DFT results

Task: estimate the HISS result for Na2BaSrBi2 (P-4m2).
Answer: electron effective mass 0.16 mₑ

Task: estimate the SG4 result for CdMg2CaO4 (No. 65).
Answer: total (electronic + ionic) dielectric constant 35.7

Task: estimate the SevenNet-l3i5 (machine-learned potential) result for VPbO2H (No. 123) (using the BaVO2H cell parameters) (remark: without LO-TO splitting).
Answer: highest Γ-point phonon frequency 438 1/cm

Q: What does DFT-PBEsol give for Sr3Ga2SnPb (Imm2) (on the lattice of Sr3Ga2SnGe) (remark: without LO-TO splitting)?
A: The highest Γ-point phonon frequency is 271 1/cm.

Task: estimate the DFT-PBEsol result for Bi2Ni2YMg (No. 164).
Answer: elastic stiffness constant C33 108.3 GPa, elastic stiffness constant C44 27.95 GPa, Poisson's ratio (Voigt–Reuss–Hill average) 0.342, longitudinal sound velocity vl (polycrystalline) 3.718 km s⁻¹, transverse sound velocity vt of the polycrystalline aggregate 1.821 km s⁻¹ and elastic Debye temperature θD 225.6 K

Task: estimate the r²SCAN+rVV10 result for HfSe2 (No. 186) (remark: without LO-TO splitting).
Answer: highest Γ-point phonon frequency 232 1/cm

Q: What does DFT-HSE06 give for ZrSi2C3 (No. 44)?
A: The cell parameter a is 3.206 Å, the unit-cell parameter b is 9.908 Å, the unit cell dimension c is 4.556 Å, the mass density is 4.210 g/cm^3, the mean nearest-neighbour distance is 1.926 Å and the minimum first-shell distance around Zr is 2.145 Å.

Task: estimate the PET-OMAD-S+D3(BJ) (machine-learned potential) result for SrB2S4 (Cccm).
Answer: bulk modulus B0 50 GPa

Task: estimate the DFT-r2SCAN result for Ta6TeS3 (Amm2).
Answer: density of states N(E) averaged over approximately EF ± 0.4 eV 0.530 states/eV per atom

Q: What does DFT (LDA) give for AlLa2Te (No. 123)?
A: The theoretical energy band gap is 0.00 eV.

Task: estimate the DFT-r2SCAN result for Pt2PdCoN (No. 123) (remark: doubtful).
Answer: density of states N(E) averaged over approximately EF ± 0.2 eV 0.752 states/eV per atom and DOS spin polarization near EF -18.97 %

Q: What does DFT-HSE06 give for BeHgMgS3 (No. 44) ((001) biaxial strain, ε = -4.5%)?
A: The lowest optical-branch frequency at the BZ center (negative for an imaginary mode) is 32.17 1/cm.

Task: estimate the PET-OMat-S (machine-learned potential) result for Pb6SSe5 (No. 12) ((100) biaxial strain, ε = -0.5%).
Answer: lowest optical-branch frequency at the BZ center (negative for an imaginary mode) 15.44 1/cm

Q: What does DFT-PBEsol give for PtNiV10 (No. 2) (remark: doubtful: the cell and its end members may not have kept one structure)?
A: The ΔH_mix relative to V5Pt (C2/m) and V5Ni (C2/m) is -1.411 meV atom⁻¹.

Q: What does TASK give for K2LiI2Br (Immm)?
A: The theoretical smallest direct gap is 7.208 eV.

Q: What does DFT-HSE06 give for WZrHfC2 (No. 160)?
A: The formation energy from the elements is -0.67 eV/atom.